Computed values

## CCHCHC adsorbate on a Si/Ti-terminated (131) slab of C54-type TiSi2 (bulk axes a < b < c)
RPBE//rev-vdW-DF2 results
remark: the same calculation in rev-vdW-DF2 missed its lab check
formation energy (against CH4(g) and H2(g)): 5.64 eV

## the gas-phase reaction RuCp(allyl)(CO) → RuCp(allyl) + CO
PBE0-D3(BJ) results
remark: this method missed its lab check
bond dissociation enthalpy at 298 K: 220.7 kJ/mol
reaction entropy at 298 K and 1 bar: 161 J/(mol K)

## gaseous Ag(PH3), name: (phosphine)silver
ωB97M-V//ωB97X-D3(BJ) results
remark: not checked against measurements
vertical ionization energy: 5.70 eV
adiabatic ionization energy: 5.66 eV
vertical electron affinity: 0.43 eV
adiabatic electron affinity (the anion is in loosely held pieces): 1.06 eV
anion vertical detachment energy (the anion is in loosely held pieces): 1.19 eV

## neutral Hf atom interacting with a neutral Bi atom in vacuum, energy: CM frame, scattering: classical, potential: repulsive part, state: lowest found
scalar-relativistic MP2 results
remark: not checked against measurements
momentum-transfer cross section (at 100 eV): 6.04 Å²

## Al/W co-substituted Pca2₁ ZrO2 (Al on 6.25% of cation sites, W on 3.12% of cation sites), σ = 0, Zr29Al2WO64 SQS (one configuration), monodomain, direction 1 = longest axis, direction 3 = +P defined from the fluorite structure
LDA results
remark: not checked against measurements
elastic constant C44: 80 GPa
elastic constant C55: 80 GPa
elastic constant C66: 116 GPa

## (001)-oriented polar orthorhombic Hf0.5Zr0.5O2 (space group Pca2_1) between short-circuited (110)-oriented molybdenum electrodes, 8 cation layers thick, ordered alloy, bcc Mo strained to match the film, abrupt interfaces, single domain, polarization relative to cubic fluorite, 1/6 extra O per outermost cation at the top interface, P pointing toward that interface
LDA on r2SCAN+rVV10 geometries results
remark: not checked against measurements
shift of the top interface's electron barrier from the stoichiometric interface's: 0.13 eV

## InP [P63mc], prismatic stacking fault on (11-20), with a shift of 1/2[1-101], repeated every 29 Å
HSE06 on r2SCAN geometries results
remark: not checked against measurements; a shift away from the gap comes only from the repetition
theoretical band gap narrowing: 0.046 eV
valence band edge relative to the perfect crystal's: 0.056 eV
conduction band edge relative to the perfect crystal's: 0.010 eV

## one Ru adatom on Ru(0001) with substitutional Cr at x = 0.25 in the first atomic layer
RPBE results
remark: not checked against measurements; functionals disagree on its spin; the added element's arrangement is assumed
hopping diffusion barrier in the easiest direction: 0.597 eV

## neutral Br atom interacting with a neutral Pd atom in vacuum, lowest-lying state found, unrestricted orbitals
scalar-relativistic ωB97M-V results
remark: unlike r2SCAN's
net number of unpaired spins (0.35 Å apart): 3

## single zirconium adatom on suspended monolayer PtS2 (1T polytype) without defects
HSE06+rVV10 on r2SCAN+rVV10 geometries results
remark: not checked against measurements
barrier to pass through the sheet from its deepest site: 2.92 eV

## Ta(NH2)F2*-to-Ta(HF)(NH)F* step on an ε-TaN(10-11) slab terminated by N atoms
r2SCAN+rVV10//rev-vdW-DF2 results
remark: this method puts whole depositions too far uphill
reaction energy (each species adsorbed separately): 1.78 eV

## amorphous SiO2 with 4.1 OH per nm², HfI4 adsorbed, 1.45 nm² cell
transition-state theory on HSE06-D3(BJ)//r2SCAN+rVV10 results
remark: not checked against measurements; one patch of a glass that a learned potential made; the reference surface relaxed to a lower form; the slab has a lower form
Arrhenius activation energy of molecular desorption (250 °C): 1.56 eV
log10 of the rate constant of molecular desorption in s⁻¹ (150 °C): 0.0
log10 of the rate constant of molecular desorption in s⁻¹ (250 °C): 3.5
log10 of the rate constant of molecular desorption in s⁻¹ (350 °C): 5.9
log10 of the rate constant of molecular desorption in s⁻¹ (450 °C): 7.7

## SnCl4 on mono-Cl-terminated Si(100)-(2×1), both dimer atoms carrying one Cl each, adsorbed as the whole molecule, 0.85 per square nanometre
r2SCAN+rVV10 results
remark: not checked against measurements
adsorption energy (negative if bound): -0.33 eV

## elementary step SiHBr3* + * → SiBr3* + H* on Mo(110)
r2SCAN+rVV10//rev-vdW-DF2 results
remark: not checked against measurements
reaction energy (each species adsorbed separately): -1.34 eV

## product complex of the gas-phase ligand exchange Hf(N(CH3)2)4 + AlH3 → HfH(N(CH3)2)3 + AlH2(N(CH3)2), multiplicity = 1
ωB97X-D3(BJ) results
Al-N distance (bond that the reaction forms): 1.92 Å
Al-N Mayer bond order (bond that the reaction forms): 0.68

## gas-phase reaction CH3C(CH3)NC(CH3)O → CH3C(CH3)NCO + CH3
r2SCAN+rVV10//PBE0-D3(BJ) results
reaction enthalpy at 298 K: 266.1 kJ/mol

## beta-trisilicon tetranitride, C_N, N(2c) site on the threefold axis, neutral charge state, 1 unpaired electron, directionally averaged
PBEsol (partly with r2SCAN force constants) + T-matrix and Boltzmann transport results
remark: the same calculation in r2SCAN missed its lab check; leaves out scattering by the defect's spin or reorientation; this method makes the pure crystal's conductivity far too high; a defect's relative effect may be much too large
threshold defect concentration (lowering the lattice thermal conductivity at 300 K by 10%): 6.9e+19 cm⁻³

## gas-phase ion-pair formation e⁻ + SnH2(SiH3) → SnH2⁺ (as loosely held pieces) + SiH3⁻ + e⁻
r2SCAN-D4//ωB97X-D3(BJ) results
remark: not checked against measurements
thermochemical threshold energy at 0 K: 8.32 eV

## In/Ta co-substituted Pca2₁ Hf0.5Zr0.5O2 (In on 6.25% of cation sites, Ta on 6.25% of cation sites), no applied stress, one SQS realization with cell contents Hf14Zr14In2Ta2O64
r2SCAN+rVV10 results
mean Born effective charge of In: 3.68 e
mean Born effective charge of Hf: 5.25 e
mean Born effective charge of Zr: 5.34 e
mean Born effective charge of Ta: 6.23 e
mean Born effective charge of O: -2.63 e

## CoSi2(111) (Si/Co/Si top trilayer, no adsorbates), etch step HCl(g) → Cl (on 1 Si) + H (on 1 Co and 1 Si) (HCl breaking its H-Cl bond), cell area 1.10 nm²
transition-state theory on rev-vdW-DF2//r2SCAN+rVV10 results
remark: not checked against measurements
log10 of the rate of crossing the barrier in s⁻¹ (from the gas at 1 Torr, per free site, 25 °C): 3.4
log10 of the rate of crossing the barrier in s⁻¹ (from the gas at 1 Torr, per free site, 250 °C): 3.3
log10 of the rate of crossing the barrier in s⁻¹ (from the gas at 1 Torr, per free site, 600 °C): 3.5
log10 of the rate constant of crossing the barrier in s⁻¹ (from the adsorbed state, 25 °C): 9.2
log10 of the rate constant of crossing the barrier in s⁻¹ (from the adsorbed state, 250 °C): 10.4

## amorphous InGaZnO4 (cooled at 3 K/ps), O atom (bonded to 1 In, 1 Ga and 1 Zn at 1.86 to 2.10 Å), defect-free, quenched sample 5
LAK on r2SCAN geometries results
remark: such values missed their lab check; a learned potential made the glass
quadrupole coupling C_Q of ¹⁷O: 2.57 MHz

## Br⁻ + GeFBr2⁺ ion-pair channel of gas-phase GeFBr3 under electron impact
CCSD(T)//ωB97X-D3(BJ) results
remark: not checked against measurements
thermochemical threshold energy at 0 K: 8.43 eV

## tungsten cluster containing 5 atoms, supported on silver(111), most stable structure located, not reacted with the substrate
RPBE results
remark: the same calculation in r2SCAN+rVV10 missed its lab check; rests on an intact structure that is metastable against reacting with the surface
binding energy per atom against isolated adatoms (positive if bound): 3.05 eV
energy to detach one atom as an isolated adatom: 4.22 eV
energy per atom relative to the bulk metal: 2.75 eV
binding energy per atom against free atoms (positive if bound): 4.90 eV
energy to split into adsorbed clusters of 3 and 2 atoms: 4.19 eV

## bixbyite diindium trioxide [No. 206], Co_In, charge +1, spin 1/2, on the In site with 6 O at a mean 2.18 Å, about S6 symmetry, nucleus: Co with 6 O at 1.94 Å, part of the defect and with the most spin
HSE06 results
net spin on the atom (in its Voronoi cell): 1.334 electrons
net s spin on the atom (in its PAW sphere): 0.012 electrons
net p spin on the atom (in its PAW sphere): 0.022 electrons
net d spin on the atom (in its PAW sphere): 1.294 electrons